First-principles data

We ran GGA-PBEsol on Ga<sub>2</sub>AlN<sub>3</sub> (No. 157) and found that its lowest ω<sub>opt</sub>(Γ) (< 0 if imaginary) is 156.1 cm^-1, its average κ<sub>L</sub> at 300 K is 118.0 W/(m K), its κ<sub>lat</sub> ⊥ c at 300 K is 120.6 W/(m K), its c-axis lattice thermal conductivity at 300 K is 112.9 W/(m K) and its κ<sub>l</sub>,avg (300 K, no isotope scattering) is 125.7 W/(m K).